Calculated properties

1. Ge dangling bond with three Ge back-bonds in the near-interface region of Ge(001) covered by HfO2, 0.7 Å into the Ge from interface 2, the lower (001) face of Ge against HfO2, total charge 0, reaction: Ge-H + H′2 → Ge-H′ + HH′: r2SCAN+rVV10 (remark: one path at one site in one model; an end point may not be fully relaxed; not checked against measurements) energy of the final state relative to the neutral passivated site alone and H2 in the gas -0.08 eV